hybrid DFT (HSE06) gives Co4 Nb1 Pt1 (F-43m) a DOS near EF (about ±0.4 eV) of 0.572 states/eV per atom, a spin polarization near EF of -65.76 % and a maximum local spin moment of 2.138 μ_B.
HISS gives the (110) surface of Ga1 Ru4 Sc5 (P4/mmm) (9.1-Å-thick slab) a DOS near EF (about ±0.2 eV) of 0.467 states/eV per atom.